Calculated properties

CaZrP2O8 (space group C2/m) by MACE-MPA-0 (machine-learned potential) -> formation energy -2.96 eV per atom
Na2LiSb (space group P63/mmc) by PET-OMat-S (machine-learned potential) -> formation energy -0.50 eV per atom
ordered NbAs₀.₅P₀.₅ (space group R3m) by HSE06 (remark: doubtful: it includes the strain energy of another functional's geometry) -> formation energy -0.77 eV per atom
LaSeCl (space group Pnma) by SevenNet-l3i5 (machine-learned potential) -> formation energy -2.23 eV per atom
HfScLaBaO₆ (space group R3) by SevenNet-0 (machine-learned potential) -> formation energy -3.38 eV per atom
TiTa₃CN₃ (space group P4mm) by PET-OMAD-S (machine-learned potential) -> formation energy -1.21 eV per atom
ordered MgS₀.₅Te₀.₅ (space group I4̄2d) by MACE-MPA-0 (machine-learned potential) -> formation energy -1.14 eV per atom
chalcopyrite BeCN2 (space group I-42d) by PBEsol -> formation energy -0.54 eV per atom
InScLa₂O (space group P4/mmm) by PBEsol -> formation energy -1.45 eV per atom
LaZr3Al8 (space group P3m1) by PET-OMat-S (machine-learned potential) -> formation energy -0.47 eV per atom
Zn₆ScZrY₄ (space group C2/m) by HSE06 -> formation energy -0.34 eV per atom
AlGaZnSeS₂Te (space group P1) by r2SCAN+SOC -> formation energy -0.85 eV per atom